DFT results

crystal; symmetry; case; theory; remark; result; measured
AuCu2; P-3m1; -3% uniaxial strain along [0001]; DFT-LDA; -; softest optical mode frequency at q = 0 (negative if unstable) 88.68 1/cm; -
AlTa; P4/mmm, no. 123; -; GGA-PBE; doubtful; DOS within ~0.2 eV of EF 0.343 states/eV per atom; -
AgAu3O8; Amm2, no. 38; -; DFT-LDA; -; DOS within ~0.4 eV of EF 0.350 states/eV per atom; -
GeSi4C; Imm2; -; PET-OMat-S (machine-learned potential); -; formation energy per atom 0.28 eV/atom; -
GeSSe; -; isolated sheet, +2% equibiaxial in-plane strain; GGA-PBEsol; -; softest optical mode frequency at q = 0 (negative if unstable) 132.3 1/cm; -
MoRuN; I-4m2; at 8 GPa; r²SCAN; -; DOS within ~0.2 eV of EF 0.775 states/eV per atom; -
As2Co2NiPd; P-62m, no. 189; -; PET-OMat-S (machine-learned potential); -; volume per atom 13.2 A^3/atom; -
Al2O3; R3m; -; PW91; -; softest optical mode frequency at q = 0 (negative if unstable) 221.4 1/cm; -
Mo3W5N8; Cm; -; GGA-PBE; -; "unit-cell parameter a 9.928 angstrom; unit-cell edge length b 5.735 angstrom; cell length c 5.745 angstrom; D_calc 13.39 g/cm^3; average nearest-neighbour interatomic distance 2.162 angstrom; β (conventional cell) 90.04 deg"; -
Ag2AuSn; P3m1; +0.5% biaxial strain in the (0001) plane; vdW-DF-cx; doubtful; DOS within ~0.2 eV of EF 0.299 states/eV per atom; -
simple cubic tin; -; -; GGA-PBEsol; -; bulk elastic modulus 55 GPa; Sn (β (white tin), I41/amd): bulk modulus 54.18 GPa
AuCu3-type In3Y; -; -; GGA-PBEsol; doubtful; ⟨vF⟩ 6.421 10⁵ m/s; -